Calculated properties

r2SCAN+rVV10 gives a surface Ti atom (bonded to 5 N, and to Cl of the adsorbate; level with the adsorbate-free surface's top heavy atom; one of 2 alike) beside the adsorbed product of the step MoO2Cl2 → MoO2Cl* + Cl* on bare TiN(100) (coverage 0.86 per nm²) (remark: the product may have lower forms) a shortest bond length Ti-N of 2.10 Å, a longest bond length Ti-N of 2.14 Å and a bond length Ti-Cl (to the adsorbate) of 2.57 Å.